Calculations on an unsupported (100) nanosheet comprising 6 cationic layers of orthorhombic Pbcn-HfO2 (indexed on a 4.9 × 5.7 × 5.2 Å cell, at +1.5% biaxial strain, bare) with r²SCAN+rVV10 (remark: not checked against measurements) yield an effective coordination number in cation layer 1 (counted from the surface, mean of both faces) of 4.6, an effective coordination number in cation layer 2 (counted from the surface, mean of both faces) of 5.9 and an effective coordination number in cation layer 3 (counted from the surface, mean of both faces) of 5.9.
With r²SCAN+rVV10, we obtain for a slab model of the monoclinic Hf0.5Zr0.5O2 (111) surface (P21/c, free-standing, 8 cation layers) (Hf and Zr in alternate planes, in-plane lattice relaxed, with areas as cut, bare) (remark: not checked against measurements) an effective coordination number in cation layer 1 (counted from the face with the higher vacuum level) of 5.6, an effective coordination number in cation layer 2 (counted from the face with the higher vacuum level) of 6.7, an effective coordination number in cation layer 3 (counted from the face with the higher vacuum level) of 6.7, an effective coordination number in cation layer 4 (counted from the face with the higher vacuum level) of 6.7, an effective coordination number in cation layer 5 (counted from the face with the higher vacuum level) of 6.7 and an effective coordination number in cation layer 6 (counted from the face with the higher vacuum level) of 6.7.
Calculations on a free-standing (100) film of 6 cation layers cut from antipolar orthorhombic (Pbca) ZrO2 (indexed on a 10.1 × 5.3 × 5.1 Å cell, with 1 × (O added as a peroxide) on each face per 27 Å² cell) with r²SCAN+rVV10 (remark: not checked against measurements) yield an effective coordination number in cation layer 1 (counted from the surface, mean of both faces) of 6.0, an effective coordination number in cation layer 2 (counted from the surface, mean of both faces) of 6.1 and an effective coordination number in cation layer 3 (counted from the surface, mean of both faces) of 6.8.